{"formula": "baddeleyite-type TiO2", "case": "(100) biaxial strain, ε = +2%", "xc": "DFT (PBE)", "remark": "doubtful: it includes the strain energy of another functional's geometry", "energy relative to the unstrained cell [meV/atom]": -6.963}
{"formula": "ZrNb2MoN4", "sg": "P-3m1", "case": "+2% biaxial strain parallel to (11-20), zero out-of-plane strain", "xc": "PET-OMAD-S (machine-learned potential)", "energy relative to the unstrained cell [meV/atom]": 19.08, "mean in-plane stress, positive in tension [GPa]": 13.51}
{"formula": "ReW2O9", "sg": "P-3m1", "case": "-3% [11-20] uniaxial strain", "xc": "PET-OMat-S (machine-learned potential)", "energy relative to the unstrained cell [meV/atom]": 9.198, "uniaxial stress, positive in tension [GPa]": -6.791}
{"formula": "Ga3AlN4", "sg": "Pm", "case": "(001) biaxial strain, ε = -1%", "xc": "GFN1-xTB (tight binding)", "energy relative to the unstrained cell [meV/atom]": 1.602, "mean in-plane stress, positive in tension [GPa]": -2.040}